Computed values

| compound | space group | case | theory | remark | m_e* [m₀] |
|---|---|---|---|---|---|
| C18H8N4O2 | C2/m | pressure: 2 GPa | LDA | doubtful | 1.09 |
| InGa2AlSb4 | I-4 | - | r2SCAN | - | 0.04 |
| CaPbTeO6 | P312 | - | HSE06 | - | 0.41 |
| BiAs7S12 | Pm | on the lattice of BiAs7Se12 | HSE06+D3(BJ) | - | 0.38 |